Formula & Space group & System & Theory & Remark & Result \\
\hline
LuPd2Si2 & I4/mmm & r2SCAN structure & LAK + Boltzmann transport with a constant mean free path & the same calculation in r2SCAN missed its lab check & 1/(e·abs(mean R$_{H}$)) at 295 K 10.5 ×10²² cm⁻³; Hall-effect mobility at 295 K per nm of carrier mean free path 0.537 cm2/V·s \\
monoclinic Sc$_{3}$RhC$_{4}$ & #12 & r²SCAN meta-GGA geometry, axes labelled b, a, c from longest to shortest & HSE06 + Boltzmann transport with a constant mean free path & the same calculation in r2SCAN missed its lab check; so anisotropic that a polycrystal's value can lie far from the mean & 1/(e·abs(mean R$_{H}$)) at 295 K 0.547 ×10²² cm⁻³; Hall-effect mobility at 295 K per nm of carrier mean free path 2.61 cm2/V·s \\
D024 HfPt$_{3}$ & #194 & after r2SCAN structural relaxation & r2SCAN + Boltzmann transport with a constant mean free path & this method missed its lab check; the bands' parts of the mean Hall coefficient nearly cancel, so unequal scattering could change even its sign & 1/(e·abs(mean R$_{H}$)) at 295 K 0.885 ×10²² cm⁻³; Hall-effect mobility at 295 K per nm of carrier mean free path 0.992 cm2/V·s \\
rhombohedral La$_{2}$CCl & #166 & after r2SCAN structural relaxation & HSE06 + Boltzmann transport with a constant mean free path & the same calculation in r2SCAN missed its lab check; so anisotropic that a polycrystal's value can lie far from the mean & 1/(e·abs(mean R$_{H}$)) at 295 K 1.67 ×10²² cm⁻³; Hall-effect mobility at 295 K per nm of carrier mean free path 1.72 cm2/V·s \\
B2 RuGa & Pm-3m & r2SCAN structure & HSE06 + Boltzmann transport with a constant mean free path & the same calculation in r2SCAN missed its lab check & 1/(e·abs(mean R$_{H}$)) at 295 K 3.59 ×10²² cm⁻³; Hall-effect mobility at 295 K per nm of carrier mean free path 2.80 cm2/V·s \\
orthorhombic NbPtSi & #62 & r2SCAN-relaxed structure, b < a < c & PBEsol + Boltzmann transport with a constant mean free path & the same calculation in r2SCAN missed its lab check & 1/(e·abs(mean R$_{H}$)) at 295 K 1.81 ×10²² cm⁻³; Hall-effect mobility at 295 K per nm of carrier mean free path 1.74 cm2/V·s \\
Nb2B3 & Cmcm & r2SCAN structure, axes c < a < b & r2SCAN + spin-orbit coupling + Boltzmann transport with a constant mean free path & the same calculation in r2SCAN missed its lab check & 1/(e·abs(mean R$_{H}$)) at 295 K 13.9 ×10²² cm⁻³; Hall-effect mobility at 295 K per nm of carrier mean free path 0.414 cm2/V·s \\
4H-elemental silver & #194 & after r2SCAN structural relaxation & PBEsol + Boltzmann transport with a constant mean free path & the same calculation in r2SCAN missed its lab check & 1/(e·abs(mean R$_{H}$)) at 295 K 9.58 ×10²² cm⁻³; Hall-effect mobility at 295 K per nm of carrier mean free path 0.752 cm2/V·s \\
tetragonal titanium dihydride & - & after r2SCAN structural relaxation & r2SCAN + Boltzmann transport with a constant mean free path & this method missed its lab check; the bands' parts of the mean Hall coefficient nearly cancel, so unequal scattering could change even its sign & 1/(e·abs(mean R$_{H}$)) at 295 K 2.29 ×10²² cm⁻³; Hall-effect mobility at 295 K per nm of carrier mean free path 1.77 cm2/V·s \\
C15 ScIr2 & Fd-3m & r2SCAN structure & r2SCAN + spin-orbit coupling + Boltzmann transport with a constant mean free path & the same calculation in r2SCAN missed its lab check; the lattice has imaginary phonons at 295 K in one or more functionals; the mean Hall coefficient's sign depends on the scattering that is assumed & 1/(e·abs(mean R$_{H}$)) at 295 K 5.50 ×10²² cm⁻³; Hall-effect mobility at 295 K per nm of carrier mean free path 0.437 cm2/V·s \\
orthorhombic SrAu$_{2}$ & #74 & crystal structure from r²SCAN, cell edges a, b, c in order of increasing length & LAK + Boltzmann transport with a constant mean free path & the same calculation in r2SCAN missed its lab check & 1/(e·abs(mean R$_{H}$)) at 295 K 1.87 ×10²² cm⁻³; Hall-effect mobility at 295 K per nm of carrier mean free path 1.62 cm2/V·s \\
orthorhombic La$_{3}$Pd$_{5}$Si & #74 & relaxed using the r2SCAN functional, a the shortest axis and b the longest & r2SCAN + Boltzmann transport with a constant mean free path & this method missed its lab check & 1/(e·abs(mean R$_{H}$)) at 295 K 1.23 ×10²² cm⁻³; Hall-effect mobility at 295 K per nm of carrier mean free path 1.65 cm2/V·s \\
orthorhombic TaNi$_{2}$TeSe & #62 & r2SCAN-relaxed structure, b < a < c & LAK + Boltzmann transport with a constant mean free path & the same calculation in r2SCAN missed its lab check; without dispersion, so weakly bound layers or chains may lie too far apart; so anisotropic that a polycrystal's value can lie far from the mean; numerically unsure, as it hardly conducts in one direction & 1/(e·abs(mean R$_{H}$)) at 295 K 1.68 ×10²² cm⁻³ \\
orthorhombic YPd$_{2}$Ge & #62 & r²SCAN geometry, cell setting with c < b < a & HSE06 + Boltzmann transport with a constant mean free path & the same calculation in r2SCAN missed its lab check; so anisotropic that a polycrystal's value can lie far from the mean & 1/(e·abs(mean R$_{H}$)) at 295 K 1.58 ×10²² cm⁻³; Hall-effect mobility at 295 K per nm of carrier mean free path 1.13 cm2/V·s \\
tetragonal Hf$_{3}$Si$_{2}$ & #127 & after r2SCAN structural relaxation & PBEsol + Boltzmann transport with a constant mean free path & the same calculation in r2SCAN missed its lab check & 1/(e·abs(mean R$_{H}$)) at 295 K 3.88 ×10²² cm⁻³; Hall-effect mobility at 295 K per nm of carrier mean free path 1.17 cm2/V·s \\
orthorhombic SrCd$_{2}$ & #74 & crystal structure from r²SCAN, cell edges a, b, c in order of increasing length & r2SCAN + Boltzmann transport with a constant mean free path & this method missed its lab check; the bands' parts of the mean Hall coefficient nearly cancel, so unequal scattering could change even its sign & 1/(e·abs(mean R$_{H}$)) at 295 K 20.7 ×10²² cm⁻³; Hall-effect mobility at 295 K per nm of carrier mean free path 0.148 cm2/V·s \\
Re3Ge7 & Cmcm & r2SCAN structure, axes a < b < c & PBEsol + Boltzmann transport with a constant mean free path & the same calculation in r2SCAN missed its lab check; so anisotropic that a polycrystal's value can lie far from the mean & 1/(e·abs(mean R$_{H}$)) at 295 K 0.454 ×10²² cm⁻³; Hall-effect mobility at 295 K per nm of carrier mean free path 2.08 cm2/V·s \\
orthorhombic LuNiGa$_{2}$ & #63 & relaxed using the r2SCAN functional, a the shortest axis and b the longest & LAK + Boltzmann transport with a constant mean free path & the same calculation in r2SCAN missed its lab check & 1/(e·abs(mean R$_{H}$)) at 295 K 1.69 ×10²² cm⁻³; Hall-effect mobility at 295 K per nm of carrier mean free path 2.25 cm2/V·s \\
cubic BaCd & #221 & after r2SCAN structural relaxation & HSE06 + Boltzmann transport with a constant mean free path & the same calculation in r2SCAN missed its lab check & 1/(e·abs(mean R$_{H}$)) at 295 K 3.17 ×10²² cm⁻³; Hall-effect mobility at 295 K per nm of carrier mean free path 1.21 cm2/V·s \\
Hf2Ga & I4/mcm & r2SCAN structure & r2SCAN + spin-orbit coupling + Boltzmann transport with a constant mean free path & the same calculation in r2SCAN missed its lab check & 1/(e·abs(mean R$_{H}$)) at 295 K 3.02 ×10²² cm⁻³; Hall-effect mobility at 295 K per nm of carrier mean free path 1.72 cm2/V·s \\
C14 SrMg$_{2}$ & - & after r2SCAN structural relaxation & r2SCAN + Boltzmann transport with a constant mean free path & this method missed its lab check & 1/(e·abs(mean R$_{H}$)) at 295 K 0.795 ×10²² cm⁻³; Hall-effect mobility at 295 K per nm of carrier mean free path 3.86 cm2/V·s \\
hexagonal TlBi$_{2}$ & #191 & after r2SCAN structural relaxation & PBEsol + Boltzmann transport with a constant mean free path & the same calculation in r2SCAN missed its lab check; without dispersion, so weakly bound layers or chains may lie too far apart; the lattice has imaginary phonons at 295 K in one or more functionals & 1/(e·abs(mean R$_{H}$)) at 295 K 4.07 ×10²² cm⁻³; Hall-effect mobility at 295 K per nm of carrier mean free path 1.46 cm2/V·s \\
Sr3Al2Si2 & Immm & r2SCAN structure, axes a < b < c & r2SCAN + spin-orbit coupling + Boltzmann transport with a constant mean free path & the same calculation in r2SCAN missed its lab check; so anisotropic that a polycrystal's value can lie far from the mean & 1/(e·abs(mean R$_{H}$)) at 295 K 5.10 ×10²² cm⁻³; Hall-effect mobility at 295 K per nm of carrier mean free path 0.282 cm2/V·s \\
hexagonal ZrRhGa & #189 & after r2SCAN structural relaxation & r2SCAN + Boltzmann transport with a constant mean free path & this method missed its lab check; the bands' parts of the mean Hall coefficient nearly cancel, so unequal scattering could change even its sign; so anisotropic that a polycrystal's value can lie far from the mean & 1/(e·abs(mean R$_{H}$)) at 295 K 7.07 ×10²² cm⁻³; Hall-effect mobility at 295 K per nm of carrier mean free path 0.492 cm2/V·s \\